First-principles data

According to PBEsol+DMFT, Sr3Ni (P6_322, hexagonal) has a calculated electronic band gap of 0.00 eV.